r²SCAN predicts that Hf4AuZn [P4/mmm] has a ⟨ε_2^inter⟩ (800–2500 nm) of 30.
r²SCAN predicts that HfPdAg [C2/m] has a ⟨ε_2^inter⟩ (800–2500 nm) of 13.
r²SCAN gives Sc3Pt2Si3 [Cmcm] a ⟨ε_2^inter⟩ (800–2500 nm) of 32.
r²SCAN+rVV10 gives CaZn3Sb3 [P63/m] a ⟨ε_2^inter⟩ (800–2500 nm) of 9.0.
r²SCAN+rVV10 gives Sc3Sb2Te [Immm] a ⟨ε_2^inter⟩ (800–2500 nm) of 6.9.
r²SCAN gives TaPd2Pt [I4/mmm] a ⟨ε_2^inter⟩ (800–2500 nm) of 14.
r²SCAN gives ZrNi [Pmma] a ⟨ε_2^inter⟩ (800–2500 nm) of 30.
r²SCAN gives Ca5Si4 [C2/m] a ⟨ε_2^inter⟩ (800–2500 nm) of 9.1.
r²SCAN predicts that MgPdAuZn [Pmmm] has a ⟨ε_2^inter⟩ (800–2500 nm) of 17.
r²SCAN gives Ca2Pd6As2P3 [I4/mmm] a ⟨ε_2^inter⟩ (800–2500 nm) of 24.
r²SCAN gives Y2RuSn [P4/mmm] a ⟨ε_2^inter⟩ (800–2500 nm) of 29.
r²SCAN gives Sr2NiCuSn4 [Amm2] a ⟨ε_2^inter⟩ (800–2500 nm) of 24.
r²SCAN gives CoAl2 [P4/mmm] a ⟨ε_2^inter⟩ (800–2500 nm) of 5.8.
r²SCAN gives Fe2IrPt [P4/mmm] a ⟨ε_2^inter⟩ (800–2500 nm) of 36.
r²SCAN gives Hf2MnZn [P4/mmm] a ⟨ε_2^inter⟩ (800–2500 nm) of 33.
r²SCAN predicts that Pt12In3Ga [P4/mmm] has a ⟨ε_2^inter⟩ (800–2500 nm) of 27.